formula	system	method	remark	principal ²⁷Al hyperfine coupling of smallest magnitude [MHz]	principal ²⁷Al hyperfine coupling of second-largest magnitude [MHz]	largest-magnitude principal component of A(²⁷Al) [MHz]
w-AlN	Al-site Co, charge -1, spin 3/2, about C3v symmetry, nucleus: Al with 4 N at 1.89 Å, 4.99 Å from the atom with the most spin	HSE06 hybrid DFT	the isotropic part lacks core polarization	0.78	0.78	1.54